First-principles data

compound & system & theory & remark & ¹⁷O NMR quadrupolar coupling parameter C_Q [MHz] \\
\hline
amorphous multicomponent oxide with In, Ga and Zn cations in a mole ratio of 2:3:1 & O atom (bonded to 1 In and 2 Ga; to 3 In and 1 Ga without the defect; 2.57 Å from the defect) at interstitial H (charge -1; as H on metal; nearest metals In at 1.8 Å, Ga at 1.9 Å, In at 2.5 Å, Zn at 2.6 Å and In at 3.2 Å) & LAK on r²SCAN geometries & such values missed their lab check; a learned potential made the glass; usually not the lowest form at this charge & -3.75 \\
amorphous multicomponent oxide with In, Ga and Zn cations in a mole ratio of 1:4:1 & O atom (bonded to 2 In and 1 Ga; to 2 In, 1 Ga and 1 Zn without the defect; 2.88 Å from the defect) at interstitial H (charge -1; as a hydroxyl; nearest metals Ga at 2.5 Å, Ga at 2.5 Å, Ga at 2.7 Å, Ga at 2.9 Å and Zn at 2.9 Å) & HSE06 on r²SCAN geometries & such values missed their lab check; a learned potential made the glass; metals trap two of the electrons, and in HSE06 such forms are almost never as stable as charge +1; includes a lasting rearrangement of the glass & 5.14 \\